Computed values

Compound	Space group	Case	Method	Remark	Result
half-Heusler TiPtGe	-	[001] axis strained uniaxially by +2.4%	PBE	-	static ε_r 25
thortveitite-type magnesium pyroarsenate	C2/m, monoclinic	+1.5% (010) biaxial strain	PBEsol	-	computed direct band gap 3.128 eV
rhombohedral Sr2BiTaO6	R-3, rhombohedral	+1% (0001) biaxial strain	PBEsol	-	static ε_r 116
monoclinic InGaO3	C2/m, monoclinic	-	PBE	doubtful: it includes the strain energy of another functional's geometry	heat of formation -1.6 eV per atom
Fe2CoNi	Fm-3m	at 12 GPa	vdW-DF-cx	-	density of states within about 0.2 eV of the Fermi energy 1.461 states/eV per atom; mean Fermi speed 1.979 10⁵ m/s; spin polarization ratio near the Fermi energy -79.28 %; maximum site-projected spin moment 2.579 Bohr magnetons
Fe2PtNi5	P4/mmm	+0.5% uniaxial strain along [001]	EAM (force field)	-	E(ε) − E(0) 0.068 meV atom⁻¹; uniaxial stress (+ tensile, − compressive) 0.398 GPa
MoO3	-	sheet	PBEsol	-	unit-cell edge length a 3.672 Å; b lattice parameter 3.853 Å; ⟨d_NN⟩ 1.760 Å; z_max − z_min of the atomic positions 6.276 Å
Hg3SSeTe	P3m1	-0.8% biaxial strain in the (0001) plane	PBE	-	E(ε) − E(0) 0.938 meV atom⁻¹; average in-plane stress (tensile positive) -0.583 GPa